Task: estimate the SCAN+rVV10 result for ZrTaSTe3 (P3m1) (-1.5% biaxial strain in the (0001) plane) (remark: doubtful).
Answer: elastic strain energy 3.924 meV atom⁻¹

Q: What does Stillinger-Weber (force field) give for Cd₅Hg₂Se₂Te₅ (R3m, rhombohedral) (remark: without LO-TO splitting)?
A: The highest phonon wavenumber at q = 0 (without LO–TO splitting) is 236 cm⁻¹.

Task: estimate the r²SCAN result for Ag₂TiN₂ (P3̄m1, trigonal).
Answer: ΔEf -0.34 eV atom⁻¹

Q: What does PET-OMat-S (machine-learned potential) give for ordered RhPSe₀.₇₅S₀.₂₅ (R3, rhombohedral)?
A: The ΔEf is -0.67 eV atom⁻¹.

Q: What does PBEsol+DMFT give for Ti₂Ag₃ (I4/mmm, tetragonal)?
A: The long-time d-shell moment in the paramagnet (maximum over sites) is 0.662 Bohr magnetons, the max. d-shell μ_inst is 1.792 Bohr magnetons and the quasiparticle mass renormalisation is 1.629.

Task: estimate the GGA-PBEsol result for Y₃PtCd₂ (P3̄m1, trigonal).
Answer: ΔEf -0.63 eV atom⁻¹

Task: estimate the GGA-PBEsol result for Ba₂CaRuS₆ (I4/m, tetragonal).
Answer: electronic DOS in a window of about ±0.2 eV centered on the Fermi energy 0.471 states/eV per atom

Q: What does DFT-LDA give for ordered Zr₀.₇₅Ti₀.₂₅Se₂ (P4̄3m, cubic) (remark: doubtful: the gap is so narrow that the bands may be inverted)?
A: The hole eff. mass (directional harmonic avg.) is 0.269 mₑ.

Q: What does rVV10 give for C₄H₉P₇ (P2₁/m, monoclinic)?
A: The ΔEf is 0.15 eV atom⁻¹.

Q: What does GGA-PBEsol give for AgAuCu3In (P-3m1) (P-3m1 order with 100% unlike pairs)?
A: The bulk modulus B0 is 138 GPa.

Task: estimate the GGA-PBEsol result for ordered PbS₀.₂Te₀.₈ (R3̄m, rhombohedral) (+0.75% biaxial strain in the (11-20) plane).
Answer: hole eff. mass (directional harmonic avg.) 0.113 mₑ, elastic strain energy 0.946 meV atom⁻¹ and mean biaxial stress (tension positive) 0.650 GPa

Task: estimate the r²SCAN result for Sc₂TiAs₃ (I4/mmm, tetragonal).
Answer: atomic volume 19.4 Å³ per atom

Task: estimate the mTASK result for C₆H₈B₂O₄ (P1̄, triclinic) (+2.4% biaxial strain in the (010) plane).
Answer: conduction-band effective mass 2.00 mₑ

Task: estimate the rVV10 result for AuSnBi (I4mm).
Answer: lowest zone-centre optic mode frequency (negative when imaginary) 19.05 cm⁻¹

Task: estimate the evGW0@r²SCAN result for Na₃Ba₃As₂Bi (P6̄2m, hexagonal).
Answer: theoretical lowest direct bandgap 1.591 eV

Q: What does DFT-LDA give for Sc₂CrAuC (Cmmm, orthorhombic) (spins 120° spiral) (remark: doubtful: it includes the strain energy of another functional's geometry)?
A: The relative energy (ferromagnetic start = 0) is 8.110 meV per Cr atom.